VNbMoRu3 (P4mm) | MACE-MPA-0 (machine-learned potential) | stiffness matrix element C44 55.24 GPa | Poisson's ratio from the Hill-averaged bulk and shear moduli 0.341 | aggregate compressional wave velocity VP 5.729 km/s | aggregate shear-wave velocity VS 2.817 km/s | θD from the mean sound velocity 381.9 K
CdAlAsTe (R3m) | SevenNet-l3i5 (machine-learned potential) | stiffness matrix element C44 15.21 GPa | Poisson's ratio from the Hill-averaged bulk and shear moduli 0.328 | aggregate compressional wave velocity VP 3.817 km/s | aggregate shear-wave velocity VS 1.933 km/s | θD from the mean sound velocity 209.9 K
Ti3V3MoCo (R-3) | MACE-MPA-0 (machine-learned potential) | stiffness matrix element C44 30.41 GPa | Poisson's ratio from the Hill-averaged bulk and shear moduli 0.395 | aggregate compressional wave velocity VP 4.970 km/s | aggregate shear-wave velocity VS 2.075 km/s | θD from the mean sound velocity 288.5 K
RuNiAl2 (P4/mmm) | PET-OMat-S (machine-learned potential) | stiffness matrix element C44 127.6 GPa | Poisson's ratio from the Hill-averaged bulk and shear moduli 0.248 | aggregate compressional wave velocity VP 6.852 km/s | aggregate shear-wave velocity VS 3.967 km/s | θD from the mean sound velocity 560.7 K
NbZn2Co (P4/mmm) | SevenNet-0 (machine-learned potential) | stiffness matrix element C44 43.33 GPa | Poisson's ratio from the Hill-averaged bulk and shear moduli 0.407
Sc2NiGa (P4/mmm) | MACE-MPA-0 (machine-learned potential) | stiffness matrix element C44 50.52 GPa | Poisson's ratio from the Hill-averaged bulk and shear moduli 0.286 | aggregate compressional wave velocity VP 5.186 km/s | aggregate shear-wave velocity VS 2.838 km/s | θD from the mean sound velocity 363.6 K
HgZn6Se7 (R3m) | PET-MAD-S 1.6 (machine-learned potential) | stiffness matrix element C44 23.05 GPa | Poisson's ratio from the Hill-averaged bulk and shear moduli 0.305 | aggregate compressional wave velocity VP 4.014 km/s | aggregate shear-wave velocity VS 2.127 km/s | θD from the mean sound velocity 246.7 K
Hf3PdCoCuAl3 (P-6) | PET-OMat-S (machine-learned potential) | stiffness matrix element C44 98.86 GPa | Poisson's ratio from the Hill-averaged bulk and shear moduli 0.284 | aggregate compressional wave velocity VP 4.842 km/s | aggregate shear-wave velocity VS 2.660 km/s | θD from the mean sound velocity 347.4 K
Hf2RuPdBi2 (I-42d) | PET-MAD-S 1.6 (machine-learned potential) | stiffness matrix element C44 40.09 GPa | Poisson's ratio from the Hill-averaged bulk and shear moduli 0.355 | aggregate compressional wave velocity VP 3.815 km/s | aggregate shear-wave velocity VS 1.811 km/s | θD from the mean sound velocity 217.0 K
Ir6InAl (P4/mmm) | MACE-MPA-0 (machine-learned potential) | stiffness matrix element C44 133.7 GPa | Poisson's ratio from the Hill-averaged bulk and shear moduli 0.327 | aggregate compressional wave velocity VP 4.766 km/s | aggregate shear-wave velocity VS 2.417 km/s | θD from the mean sound velocity 326.2 K
Y4Au3Zn (P4/mmm) | PET-OMAD-S (machine-learned potential) | stiffness matrix element C44 38.85 GPa | Poisson's ratio from the Hill-averaged bulk and shear moduli 0.314 | aggregate compressional wave velocity VP 3.634 km/s | aggregate shear-wave velocity VS 1.892 km/s | θD from the mean sound velocity 224.2 K
Ca2MgPt4Ge3 (P-4m2) | MACE-MPA-0 (machine-learned potential) | stiffness matrix element C44 29.44 GPa | Poisson's ratio from the Hill-averaged bulk and shear moduli 0.387 | aggregate compressional wave velocity VP 3.523 km/s | aggregate shear-wave velocity VS 1.511 km/s | θD from the mean sound velocity 189.6 K